Simulation summary

Compound; System; Method; Remark; Net s spin on the atom (in its PAW sphere) [electrons]; Net p spin on the atom (in its PAW sphere) [electrons]; Net d spin on the atom (in its PAW sphere) [electrons]
low-density amorphous InGaZnO₄ (5.24 g/cm³); "In atom (neighbours O at 2.09, 2.15, 2.17 and 2.19 Å; nearest metal Zn at 2.91 Å; 2.23 Å from the defect) at an O vacancy (charge +1; the missing O was bonded to 1 In, 1 Ga and 1 Zn; nearest metals Ga at 1.7 Å, In at 2.2 Å, Zn at 3.0 Å, Zn at 3.4 Å and Zn at 3.8 Å)"; HSE06 on r2SCAN geometries; "a learned potential made the glass; this form is never the stable one in HSE06"; 0.021; 0.032; 0.013